First-principles data

| formula | space group | theory | remark | enthalpy of mixing ΔH_mix from the Pm-3m end members Hf3AuN and Zr3AuN [meV per atom] |
|---|---|---|---|---|
| HfZr5Au2N2 | I4/mmm | DFT-HSE06 | doubtful: the cell and its end members may not have kept one structure | -2.686 |